We ran r²SCAN+rVV10 on Cd5P2I4 (Pm) and found that its shear modulus is 9 GPa and its Young's modulus is 24 GPa.

We ran r2SCAN on AlGa2InS4 (P3m1) and found that its shear modulus is 16 GPa and its Young's modulus is 40 GPa.

When Y3N2F2 (Cmcm) is calculated with r²SCAN+D4, the shear modulus is 53 GPa and the Young's modulus is 135 GPa.

When V2FeO6 (P2_1/c) is calculated with r²SCAN+U, the shear modulus is 26 GPa and the Young's modulus is 65 GPa.

We ran r²SCAN+rVV10 on Mg4Ni4GeSb3 (P-43m) and found that its shear modulus is 49 GPa and its Young's modulus is 125 GPa.

When Se2S (P2_1/c) is calculated with r2SCAN, the shear modulus is 6 GPa and the Young's modulus is 15 GPa.

When CuPS (P6_1) is calculated with r²SCAN+rVV10, the shear modulus is 45 GPa and the Young's modulus is 116 GPa.

When rock-salt ZrS (Fm-3m) is calculated with r2SCAN, the shear modulus is 56 GPa and the Young's modulus is 148 GPa.